First-principles data

[r2SCAN] amorphous Fe73B17Cr10 (remark: a learned potential made the glass): mass density = 7.26 g/cm³
[r2SCAN+rVV10] a-Ta16.3La11.4Hf4.9O67.5 (remark: a learned potential made the glass): mass density = 7.599 g/cm³, Young's modulus E = 104.026 GPa, average cation coordination = 6.495, bond length (mean) = 2.219 Å, formation energy = -3.426 eV atom⁻¹
[r2SCAN+rVV10] amorphous silicon-tellurium-selenium (12 at.% Si, 82 at.% Te and 6 at.% Se) (remark: a learned potential made the glass; this method failed its lab check; its conductivities tend to be low): thermal conductivity at 100 K from Allen-Feldman theory = 0.115 W/mK, thermal conductivity at 150 K from Allen-Feldman theory = 0.118 W/mK, thermal conductivity at 200 K from Allen-Feldman theory = 0.120 W/mK, thermal conductivity at 250 K from Allen-Feldman theory = 0.120 W/mK, thermal conductivity at 400 K from Allen-Feldman theory = 0.121 W/mK, thermal conductivity at 500 K from Allen-Feldman theory = 0.121 W/mK
[r2SCAN+rVV10] a-Hf20.1Ti9.9Y4.1O66 (remark: a learned potential made the glass; this method failed its lab check; its conductivities tend to be low): thermal conductivity at 100 K from Allen-Feldman theory = 0.400 W/mK, thermal conductivity at 150 K from Allen-Feldman theory = 0.571 W/mK, thermal conductivity at 200 K from Allen-Feldman theory = 0.703 W/mK, thermal conductivity at 250 K from Allen-Feldman theory = 0.801 W/mK, thermal conductivity at 400 K from Allen-Feldman theory = 0.959 W/mK, thermal conductivity at 500 K from Allen-Feldman theory = 1.01 W/mK